We ran rev-vdW-DF2 on the reaction ring-C5* → CCCCC* on Rh(111) (ring-C5: a ring of bare carbon atoms) (remark: not checked against measurements) and found that its reaction energy at infinite separation of the adsorbed species is -1.61 eV.
We ran RPBE//rev-vdW-DF2 on bond cleavage in Ta(NH3)I3* yielding Ta(NH2)I3* + H* on ε-TaN(10-11) terminated by N atoms (remark: this method puts whole depositions too far uphill) and found that its reaction energy at infinite separation of the adsorbed species is -1.06 eV.
When the reaction Co(CH2CHCH2)(CO)3* → Co(CH2CHCH2)(CO)2* + CO* on Co/Si-terminated CoSi(100) is calculated with RPBE//rev-vdW-DF2 (remark: this method puts whole depositions too far uphill), the reaction energy at infinite separation of the adsorbed species is -2.08 eV.
We ran rev-vdW-DF2 on IrO3* dissociation to IrO2* + O* at the (211) surface of iridium (remark: this method puts whole depositions too far uphill) and found that its reaction energy at infinite separation of the adsorbed species is -1.40 eV.
We ran optB88-vdW//rev-vdW-DF2 on the surface reaction Si2H6(ads) + Cl(ads) → SiH3SiH2(ads) + HCl(ads) on W(110) (remark: not checked against measurements; an adsorbate has partly split) and found that its reaction energy at infinite separation of the adsorbed species is 2.04 eV.
We ran optB88-vdW//rev-vdW-DF2 on decomposition of adsorbed Co(PF3)3 to adsorbed Co(PF3)2 and adsorbed PF3 on Al/Co-terminated CoAl(110) (remark: this method puts whole depositions too far uphill) and found that its reaction energy at infinite separation of the adsorbed species is -0.59 eV.
We ran r²SCAN+rVV10//rev-vdW-DF2 on the splitting of CH3NH2* into CH3* and NH2* on the NiSi2(111) surface with silicon as the outermost layer (remark: not checked against measurements) and found that its reaction energy at infinite separation of the adsorbed species is -1.15 eV.
We ran r²SCAN+rVV10 on the etch step HBr(g) → Br (on 1 Ta) + H (on 1 C) (HBr breaking its H-Br bond) on clean (100) surface of TaC (1.29 nm^2 surface supercell) (remark: not checked against measurements) and found that its reaction energy from the separated reactants to the product is -1.54 eV.
We ran rev-vdW-DF2//r²SCAN+rVV10 on the reaction MoCl3* → MoCl2* + Cl* (further dissociation; following MoCl5 → MoCl4* + Cl* and then MoCl4* → MoCl3* + Cl*; the grafted Mo is bonded to four Cu of the surface) on bare Cu(111) facet (periodic surface cell, 0.88 nm²) (remark: not checked against measurements) and found that its energy of reaction is 0.36 eV and its reaction energy for forming the product at the most favorable site found is 0.22 eV.
We ran optB88-vdW//rev-vdW-DF2 on decomposition of adsorbed CH3C(CH)CH2 to adsorbed CH3CCH2 and adsorbed CH on N/Ti-terminated TiN(100) (remark: not checked against measurements) and found that its reaction energy at infinite separation of the adsorbed species is 1.16 eV.
When the reaction [C2H5O]* + HfCl4 → Cl* + [C2H5O]HfCl3 at a full inhibitor layer of ethanol (bound by EtOH → C2H5O* + ½ H2; 5.7 per nm²) on Ru (0001), bare (simulation cell cross-section 1.57 nm²) is calculated with r²SCAN+rVV10 (remark: not checked against measurements; the separated products may be too high), the ΔE_rxn (separated reactants → separated products) is -0.03 eV.
We ran r²SCAN+rVV10//rev-vdW-DF2 on the surface reaction H2O(ads) + F(ads) → HF(ads) + OH(ads) on Mo(321) (remark: not checked against measurements) and found that its reaction energy at infinite separation of the adsorbed species is 0.46 eV.